compound, system, functional, remark, "log10 γ (reaction probability per gas-phase collision with the surface, no blocking by the layer, 300 °C)"
"H abstraction from adsorbed Mo((CH3)3CN)2(N(CH3)2)2, giving Mo(CH3C(CH2)(CH3)N)((CH3)3CN)(N(CH3)2)2* and H*, on Mo(321) at a CH3 precoverage of 5.4 nm⁻²", in-plane cell area 1.67 nm², harmonic transition-state theory on RPBE//rev-vdW-DF2, "the layer rearranges into a higher form than its reference, and a lower one may exist; the search may have missed a lower arrangement of the layer; may be too fast, as any rise to the separated fragments isn't counted", -50.0